First-principles data

We ran RPBE//rev-vdW-DF2 on the reaction Mo(N(CH3)2)4* + O* → Mo(CH3NCH2)(N(CH3)2)3* + OH* on Mo(110) precovered with 9.1 O per nm² (supercell area of 1.75 nm²) (remark: the clean surface's cell may differ in width) and found that its change in apparent activation energy relative to the clean surface, both measured from the gas phase is 1.33 eV.

When the reaction Ru(acac)2(CO)2* → Ru(acac)(CO)2* + acac* on Ru(0001) precovered with 1.3 acac per nm² (1.59 nm² cell, acac: acetylacetonate) is calculated with rev-vdW-DF2 (remark: this method missed its lab check on clean surfaces' barriers; the barrier may be too high, as the path starts above the reactants' lowest state; the saddle is mainly another motion than the bond's breaking; the clean surface's value is doubtful), the change in apparent activation energy relative to the clean surface, both measured from the gas phase is 0.41 eV.